Simulation summary

| formula | symmetry | case | functional | remark | result |
|---|---|---|---|---|---|
| Zn2SiO4 | I-42d | Re substituting for Si, 1 in 4 | DFT-r2SCAN | doubtful | substitutional energy 7.75 eV |
| MgMn6P4 | P-6m2 | neutral Mg-on-P antisite (6-fold site), 33-atom cell, from the pure elements | MACE-MPA-0 (machine-learned potential) | - | ΔEf 3.17 eV |
| pyrochlore In2Si2O7 | - | Cd-for-In substitution (Cd_In), 1 out of 8 | MACE-MPA-0 (machine-learned potential) | - | substitutional energy 1.39 eV |
| TiV3 (001) | Cmcm | d_slab = 10.5 Å | DFT-HSE06 | - | electron work function 4.62 eV |